Computed values

According to DFT-r2SCAN, Ag2HgNpO6 (space group P-1) has a distance to the next valence band of its spin of 0.09 eV. At the r2SCAN+U level, FeO6Sc2Sn (space group P1) shows a distance to the next valence band of its spin of 1.21 eV. According to r2SCAN+U, MnO3Tl (space group C2/c) has a distance to the next valence band of its spin of 0.30 eV. According to r2SCAN+U, AlMoO4 (space group Cmmm) has a distance to the next valence band of its spin of 0.94 eV.